Computed values

| Compound | Symmetry | Functional | Result |
|---|---|---|---|
| AlF7MgNa2 weberite | - | r2SCAN meta-GGA | absolute value of eQV_zz/h at the aluminum nucleus 1.92 MHz; Al NQR frequency ν_NQR (highest line) 0.559 MHz |
| Sb2Se | C2/m | r²SCAN+rVV10 | unscreened plasma energy of the conduction electrons 5.77 eV; minimum principal-axis bare plasma energy ħω_p,min 3.97 eV; first (lowest) plasmon energy 6.81 eV; plasmonic figure of merit −ε′/ε″ at 633 nm 0.17; solar absorptance at zero transmittance 35 %; luminous transmittance of a 10 nm thick film 21 % |
| AgBaFS | #129 | r²SCAN + SOC | r2SCAN band gap with spin-orbit coupling 1.90 eV |
| La2Ir3In5 | Cmc21 | r2SCAN meta-GGA | mean atoms-in-molecules (AIM) basin volume for La 21.5 Å^3; mean atoms-in-molecules (AIM) basin volume for Ir 26.2 Å^3; mean atoms-in-molecules (AIM) basin volume for In 20.4 Å^3 |